DFT results

Task: estimate the PET-OMAD-S (machine-learned potential) result for Cd4Te3Se (P-43m).
Answer: average volume per atom 32.7 A^3/atom

Q: What does SevenNet-0 (machine-learned potential) give for HfRhCuSn (F$\bar{4}$3m)?
A: The average volume per atom is 17.1 A^3/atom.